## IrCoGe2 in Fm-3m, (110) surface, 8.5 Å film
DFT-LDA results
remark: doubtful
spin polarization near EF: -6.42 %

## CoPtPdNi in I-4m2, (100) surface, 5.6 Å film
vdW-DF-cx results
remark: doubtful
spin polarization near EF: -72.70 %

## Co8MoNb2Ta in P-4m2, Hf_Nb defect, 1-in-4 replacement
r2SCAN meta-GGA results
spin polarization near EF: -10.87 %
maximum local spin moment: 1.635 Bohr magnetons

## MnPt4Ni5 in P4/m, (110) surface, 8.4 Å film
GGA-PBEsol results
remark: doubtful
spin polarization near EF: -26.79 %

## SrPdAs in P63/mmc, Co substituting for Pd, 1 in 8
HSE06 hybrid DFT results
spin polarization near EF: -10.13 %
M_tot per cell: 2.569 Bohr magnetons
maximum local spin moment: 2.173 Bohr magnetons

## Fe5CoNi4 in P4/mmm, (110) surface, 5.2 Å film
HSE12s results
remark: doubtful
spin polarization near EF: 27.89 %

## GdTe3 (gadolinium tritelluride), I_Te defect (6-fold site) in a sheet, 1-in-24 replacement
HISS results
remark: doubtful
spin polarization near EF: 2.41 %

## corundum-type divanadium trioxide, Cl_O defect, 1-in-24 replacement
GAM results
spin polarization near EF: 98.34 %
M_tot per cell: 33 Bohr magnetons
maximum local spin moment: 2.080 Bohr magnetons

## Mn2CrSi in P4/mmm, (110) facet, 3.9 Å thick film
WC results
remark: doubtful
spin polarization near EF: -50.61 %
maximum local spin moment: 2.029 Bohr magnetons

## Pd5MnMg4 in P4/mmm, (110) facet, 8.5 Å thick film
GGA-PBEsol results
remark: not the ground state
spin polarization near EF: -13.09 %
maximum local spin moment: 4.117 Bohr magnetons

## Cu3Au-type Pt3Mn, Fe_Mn defect, 1-in-8 replacement
HSE06 hybrid DFT results
spin polarization near EF: 10.44 %
M_tot per cell: 40.12 Bohr magnetons
maximum local spin moment: 4.316 Bohr magnetons

## Al7Co2Fe2 in C2/m, (100) facet, 8.9 Å thick film
HSE03 results
remark: doubtful
spin polarization near EF: 9.07 %

## RuFr2F6 in P-3m1
r²SCAN+rVV10 results
spin polarization near EF: -100 %
maximum local spin moment: 1.327 Bohr magnetons

## NiPt4Fe4 in I4/mmm, (100) facet, 4.0 Å thick film
GGA-PBEsol results
remark: doubtful
spin polarization near EF: -57.23 %

## Cr2Se3 (chromium sesquiselenide) in P-31c
optB86b-vdW results
remark: doubtful: the average over energy may be far from the value at the Fermi level itself, and can even change the other way
spin polarization near EF: 70.18 %

## PdCo4Fe5 in P4/m, (101) facet, 10.4 Å thick film
r²SCAN+rVV10 results
remark: doubtful
spin polarization near EF: -52.15 %